r2SCAN meta-GGA run on Ta₆AgAu₃ [Amm2] finished: average bond length from Au to its 14 closest atoms = 3.024 Å